Calculated properties

Mo-terminated A15 Mo3Al(110) with a flat, clean surface, cut with its top layer 0.87 Å above the next (Mo) layer, termination variant 1, primitive surface cell; r²SCAN (remark: not checked against measurements); R_inter (fraction of electrons reflected into another band) 0.41
CrB-type HfAl(001) with a flat, clean surface, primitive surface cell; r²SCAN (remark: not checked against measurements); R_inter (fraction of electrons reflected into another band) 0.03
Rh-terminated Pnma Rh2Si(001) with a flat, clean surface, slab cut with (Si) as the second layer, 0.66 Å beneath the top one, primitive surface mesh; r²SCAN (remark: not checked against measurements); R_inter (fraction of electrons reflected into another band) 0.30
CsCl-type NiAl(110) with an ordered adlayer of one H atom per primitive surface cell, (1×1) surface cell; r²SCAN (remark: not checked against measurements; the layer's order was imposed; the layer has no moiré or disorder to scatter from); R_inter (fraction of electrons reflected into another band) 0.11
hcp Ru(10-10) with a flat, clean surface, cut with its top layer 1.56 Å above the next, primitive surface cell; r²SCAN (remark: not checked against measurements); R_inter (fraction of electrons reflected into another band) 0.36
CsCl-type RuAl(110) with an ordered adlayer of one O atom per primitive surface cell, (1×1) surface cell; r²SCAN (remark: not checked against measurements; the layer's order was imposed; the layer has no moiré or disorder to scatter from); R_inter (fraction of electrons reflected into another band) 0.30
MoSi2 (C11b) (101) plane, Si-terminated, no roughness or adsorbates, slab cut with (Mo) as the second layer, 0.99 Å beneath the top one, primitive surface mesh; r²SCAN (remark: not checked against measurements); R_inter (fraction of electrons reflected into another band) 0.01
Al-terminated C2/m CuAl(001) with a flat, clean surface, cut with its top layer 0.22 Å above the next (Al) layer, termination variant 1, primitive surface cell, cell with β = 125°; r²SCAN (remark: not checked against measurements; the bare face reconstructs in a wider cell); R_inter (fraction of electrons reflected into another band) 0.31